Computed values

Calculations on the breaking of the silicon-silicon bond in SiH2(OH)-SiH2SiH3 (a molecular model of silicon) by HF under aqueous conditions (3 extra explicit H2O, [etchant] = 1 M, associative alternative to the lowest pathway found) with ωB97M-V/C-PCM//B3LYP-D4 (remark: this method missed its lab check) yield a ΔG‡ at 25 °C (maximum rise in G from the reactants or any prior minimum) of 88.4 kJ/mol.

With CCSD(T)//PBE0-D3(BJ), we obtain for the gas-phase reaction BMe2(NHMe) → BMe2 + NHMe (remark: not checked against measurements) an enthalpy of bond dissociation at 298 K of 545.6 kJ/mol.

Calculations on an isolated slab with 8 metal-atom layers built from bulk non-polar Pbcn HfO2 in the (100) orientation (clean slab, indexed to a 4.9 × 5.7 × 5.2 Å bulk cell) with one-shot HSE06 on r²SCAN+rVV10 orbitals and geometries (remark: not checked against measurements; the k-mesh can miss a band edge) yield a mean ionization potential (IP) of the top and bottom surfaces of 8.46 eV, an electron affinity referenced to the mean vacuum level of the two surfaces of 2.84 eV and a calculated band gap E_g (counting any surface states) of 5.62 eV.

Calculations on a Zn atom (bonded to 4 O; 3.68 Å from the defect) at an O vacancy (charge 0; the missing O was bonded to 1 In, 2 Ga and 1 Zn; nearest metals Zn at 1.7 Å, Ga at 1.8 Å, Ga at 1.9 Å, In at 2.5 Å and Zn at 3.7 Å) in low-density a-InGaZnO4 (ρ = 5.24 g/cm³) with HSE06 on r²SCAN geometries (remark: such values missed their lab check; a learned potential made the glass) yield a C_Q (e²qQ/h) of ⁶⁷Zn of -26.3 MHz.

With ωB97M-V/SMD//B3LYP-D4, we obtain for the H2PO4⁻-assisted reaction Si(OH)3-OSi(OH)3 + H2O (aq, Si-O cleavage, SiO2 cluster model) (1 M etchant, 3 more waters treated explicitly, associative channel) (remark: this method missed its lab check) a ΔE_el(separated reactants → reactant complex) of -86.3 kJ/mol, a TS1 electronic energy relative to infinitely separated reactants (Si-O bond forming, H transferring) of -12.6 kJ/mol, an electronic energy of the intermediate adduct with respect to the isolated reactants of -30.7 kJ/mol, a relative electronic energy of transition state 2 (Si-O scission and H transfer, separated reactants as zero) of -17.6 kJ/mol and an electronic energy of the post-reaction complex with respect to the separated reactants of -62.6 kJ/mol.

Calculations on a free-standing (111) slab, 1.86 nm thick, of cubic copper (space group Fm-3m, no. 225) (9 layers of atoms, upper face decorated with ordered fluorine adatoms at an areal density of 9 nm⁻²) with PBEsol on rescaled r²SCAN geometries (remark: this method missed its lab check on elements' work functions) yield an average work function of the top and bottom surfaces of 5.72 eV.

With RPBE//r²SCAN+rVV10, we obtain for the reaction Sn(PMe3)* + 4 F* → Sn vacancy + SnF4(PMe3)(g) at a top Sn atom (originally bonded to 6 F) on SnF4 surface with (001) orientation (lateral cell area of 1.65 nm²) (remark: not checked against measurements; a state may be metastable) a desorption energy of the volatile etch product of 2.08 eV.

With rev-vdW-DF2, we obtain for MoBr3 adsorbed on Mo(110) precovered with 5.3 I per nm² (1.12 nm² cell) (remark: the layer rearranges into a higher form than its reference, and a lower one may exist) a shortest bond between an Mo atom of the adsorbate and an Mo atom of the surface of 2.70 Å, a d(Br_ads–Mo_surf), shortest of 2.57 Å and a maximum Mo-Br bond length within the adsorbate of 2.67 Å.

With r²SCAN+rVV10, we obtain for an anatase-type TiO2–ZrO2 superlattice with (001) stacking (1 and 1 cation planes in turn, stress-free, space group C2, the ideal anatase cell's axes a ≤ b) (remark: not checked against measurements; the cell is polar, so this may be a frozen ferroelectric's response) an ionic dipole moment per unit volume from formal charges of 10.8 μC/cm2.

With optB88-vdW//rev-vdW-DF2, we obtain for the reaction Ni(acac)* → Ni* + acac* on Al/Ni-terminated NiAl(110) precovered with 12.8 Al per nm² (0.94 nm² cell, acac: acetylacetonate) (remark: the same calculation in rev-vdW-DF2 missed its lab check on clean surfaces' barriers; an adsorbed state may be short-lived) a reaction barrier measured from the adsorbed reactant of 0.11 eV.

With r2SCAN meta-GGA, we obtain for P_Sc at the Σ5 (210)[001] STGB in L1₂ Al3Sc (areal solute density 1/1.12 nm⁻²) (remark: not checked against measurements; the solute relaxes over 1 Å off that site) an energy of the solute at its most stable segregation site minus that on a substitutional site in bulk Al3Sc of -1.46 eV.

Calculations on the aqueous half-reaction [Co(HO2)(H2O)5]²⁺ + e⁻ ⇌ [Co(HO2)(H2O)5]⁺ (ligand, in any protonation state: peroxide) with ωB97M-V/SMD//B3LYP-D4 with no outer waters and a literature proton hydration energy (remark: this method missed its lab check; the method's mean absolute error on like measurements is 0.49 V; a ligand is largely a radical, so the oxidation state is only formal) yield a standard reduction potential vs. SHE of 1.18 V.